Simulation summary

wurtzite cadmium(II) selenide, +1.6% biaxial strain in the (0001) plane by PW91 → calculated E_g 0.57 eV; vs experiment: unstrained CdSe (P63mc): band gap = 1.8 eV (295 K)
Ba2PbAs2 (Cmc21) by DFT-PBEsol → calculated E_g 0.21 eV
AlGaIn₂S₆ (P6̄m2, hexagonal) by LAK → calculated E_g 1.27 eV
GeZrO₄ (R3̄m, rhombohedral) by DFT-PBE → calculated E_g 1.77 eV
LiSbO2 (Pmma) by HSE06@PBE → calculated E_g 2.61 eV
Ti₂SnMnO₆ (R3, rhombohedral) by SCAN → calculated E_g 1.52 eV
TiZrSn₂O₆ (P4mm, tetragonal) by DFT-PBEsol → calculated E_g 1.45 eV
SiCO4 (C2221), -1.2% uniaxial strain along [001] by PBE+D3 → calculated E_g 6.53 eV